r2SCAN+U run on lanthanum orthoferrite (LaFeO3), (1 2 1) surface plane (remark: perhaps lowered by a distortion) finished: E_surf = 1.1 J/m²
DFT-r2SCAN run on AuGe32Si31 (1 1 0) surface (P-43m, No. 215) finished: E_surf = 1.3 J/m²